Simulation summary

Crystal  System  Method  Remark  Result
α-cristobalite SiO2(101) slab bearing 4.9 single silanols (≡Si-OH) per square nanometer of surface  band of the symmetric Si-C stretch of CH3 bonded to Si (mixed with the symmetric Si-O stretch of O bonded to two Si; one mode per cell) at the reacting site before the step O-SiMe3* + GaMe3 → O-GaMe2* + SiMe4 (earlier: SiMe3(NMe2) binds at O-H and loses NMe2 as HNMe2), 1.6 nm² cell  r²SCAN+rVV10  such values missed their lab check in r2SCAN+rVV10; less sure, as it couples to atoms that were held  harmonic vibrational wavenumber ν̃ 600 cm⁻¹; harmonic vibrational frequency upon H-to-D isotopic substitution 545 cm⁻¹
bare amorphous InGaZnO4  band of the rock of CH3 bonded to Al (the 2nd highest in wavenumber of 4 such; one mode per cell) at the reacting site before the step AlMe2* → AlMe* + Me* (earlier: AlMe3 monomer dissociates at its bond to Me), 1.2 nm² cell  rev-vdW-DF2  such values missed their lab check in r2SCAN+rVV10; one small patch, and a learned potential made the glass  harmonic vibrational wavenumber ν̃ 665 cm⁻¹
bare Ru(0001)  band of the C-H stretch of CH3 bonded to two Ru (the lower in wavenumber of 2 such; one mode per cell) at the reacting site after the step AlMe3 → AlMe2* + Me*, 1.0 nm² cell  r²SCAN+rVV10  such values missed their lab check in r2SCAN+rVV10; the product may have lower forms  harmonic vibrational wavenumber ν̃ 2325 cm⁻¹; Morse estimate of the anharmonic vibrational wave number 2188 cm⁻¹; harmonic vibrational frequency upon H-to-D isotopic substitution 1695 cm⁻¹